Simulation summary

SrMgAl2Si2 (space group P-3m1) by WC (remark: doubtful: it includes the strain energy of another functional's geometry) -> ΔH_mix relative to SrMgSi4 (P6/mmm) and SrMgAl4 (P6/mmm) -94.40 meV per atom